Computed values

With HSE06-D3(BJ)//r2SCAN+rVV10, we obtain for tris(acetylacetonato)ruthenium adsorbed on a full inhibitor layer of bis(dimethylamino)dimethylsilane (bound by SiMe2(NMe2)2 + H* → SiC4H12N* + C2H7N; 0.7 per nm²) on methylated amorphous SiO2 (a model of SiOCH), with 2.8 Si-CH3 and 1.4 OH per nm² (1.45 nm² cell) (remark: not checked against measurements; crowded by its periodic images; one patch of a glass that a learned potential made; the slab may have a lower form) a molecular ΔE$_{ads}$ (negative for binding) of -1.17 eV.
With r2SCAN+rVV10, we obtain for bis(cyclopentadienyl)ruthenium adsorbed on amorphous Al2O3 with 7.2 OH per nm² (1.11 nm² cell) (remark: not checked against measurements; one patch of a glass that a learned potential made; the slab has a lower form) a molecular ΔE$_{ads}$ (negative for binding) of -0.90 eV.
With optB88-vdW//r2SCAN+rVV10, we obtain for tetrakis(tert-butoxo)hafnium adsorbed on a full inhibitor layer of butanal (bound by butanal → C4H8O*; 0.9 per nm²) on a-Si$_3$N$_4$ surface bearing 4.3 NH$_2$ groups and 4.3 NH groups per nm² (1.16 nm² periodic slab model) (remark: not checked against measurements; crowded by its periodic images; one patch of a glass that a learned potential made; the slab has a lower form) a molecular ΔE$_{ads}$ (negative for binding) of -1.86 eV.
Calculations on HfCl4 adsorbed on a full inhibitor layer of pentanenitrile (bound by BuCN → C5H8N* + ½ H2; 2.7 per nm²) on bare W(110) (1.48 nm² cell) with rev-vdW-DF2//r2SCAN+rVV10 (remark: not checked against measurements; it binds more strongly between the inhibitors) yield a molecular ΔE$_{ads}$ (negative for binding) of -0.45 eV.
Calculations on H2O adsorbed on a full inhibitor layer of butylphosphonic acid (bound by BuPO3H2 → PC4H10O3* + ½ H2; 5.9 per nm²) on bare molybdenum(110) (1.54 nm² periodic slab model) with r2SCAN+rVV10 (remark: this method missed its lab check on layers' densities and losses; includes a rearrangement of the surface) yield a molecular ΔE$_{ads}$ (negative for binding) of -0.17 eV.
Calculations on tricarbonyl(trimethylenemethane)ruthenium adsorbed on a full inhibitor layer of N,N-dimethylaniline (bound by PhNMe2 → C8H10N* + ½ H2; 1.9 per nm²) on bare ruthenium(0001) (1.57 nm² periodic slab model) with r2SCAN+rVV10 (remark: not checked against measurements) yield a molecular ΔE$_{ads}$ (negative for binding) of -0.61 eV.
With optB88-vdW//r2SCAN+rVV10, we obtain for MoCl5 adsorbed on a full inhibitor layer of acetic acid (bound by AcOH + OH* → C2H3O2* + H2O; 6.7 per nm²) on amorphous HfO$_2$ with 6.7×10¹⁴ OH/cm² (1.19 nm² periodic slab model) (remark: not checked against measurements; one patch of a glass that a learned potential made) a molecular ΔE$_{ads}$ (negative for binding) of -1.38 eV.
Calculations on tricarbonyl(trimethylenemethane)ruthenium adsorbed on a full inhibitor layer of acetic acid (bound by AcOH + OH* → C2H3O2* + H2O; 4.5 per nm²) on hydroxylated m-ZrO$_2$(-111) with 4.5 bridging OH/nm² (1.33 nm² periodic slab model) with optB88-vdW//r2SCAN+rVV10 (remark: not checked against measurements) yield a molecular ΔE$_{ads}$ (negative for binding) of -0.89 eV.
With r2SCAN+rVV10, we obtain for (1-ethyl-1,4-cyclohexadiene)(ethylbenzene)ruthenium adsorbed on a full inhibitor layer of butanethiol (bound by BuSH → C4H9S* + ½ H2; 5.6 per nm²) on clean TiN(100) (1.78 nm² periodic slab model) (remark: not checked against measurements; the reference layer relaxed to a lower form) a molecular ΔE$_{ads}$ (negative for binding) of -0.52 eV.
Calculations on tricarbonyl(trimethylenemethane)ruthenium adsorbed on a full inhibitor layer of (dimethylamino)trimethylsilane (bound by SiMe3(NMe2) + H* → SiC3H9* + C2H7N; 3.9 per nm²) on amorphous Ta$_2$O$_5$ with 4.7×10¹⁴ OH/cm² (1.27 nm² periodic slab model) with HSE06-D3(BJ)//r2SCAN+rVV10 (remark: not checked against measurements; one patch of a glass that a learned potential made; the slab has a lower form) yield a molecular ΔE$_{ads}$ (negative for binding) of -0.57 eV.
Calculations on tetraisopropoxohafnium adsorbed on bare copper(111) (1.48 nm² periodic slab model) with optB88-vdW//r2SCAN+rVV10 (remark: not checked against measurements) yield a molecular ΔE$_{ads}$ (negative for binding) of -1.70 eV.
With r2SCAN+rVV10, we obtain for tetrakis(dimethylamido)hafnium adsorbed on a full inhibitor layer of bis(dimethylamino)dimethylsilane (bound by SiMe2(NMe2)2 + 2 H* → SiC4H13N* + C2H7N; 2.0 per nm²) on amorphous WO$_3$ slab with a surface OH density of 4.1 per nm², modeling the native oxide on tungsten (1.46 nm² periodic slab model) (remark: not checked against measurements; one patch of a glass that a learned potential made; other bonds change too) a molecular ΔE$_{ads}$ (negative for binding) of -0.74 eV.
Calculations on H2O adsorbed on a full inhibitor layer of butylphosphonic acid (bound by BuPO3H2 + OH* → PC4H10O3* + H2O; 3.4 per nm²) on amorphous TiO$_2$ with 4.1×10¹⁴ OH/cm² (1.46 nm² periodic slab model) with ωB97M-V//r2SCAN+rVV10 (remark: r2SCAN+rVV10 missed its lab check on layers' densities and losses; one patch of a glass that a learned potential made) yield a molecular ΔE$_{ads}$ (negative for binding) of -0.59 eV.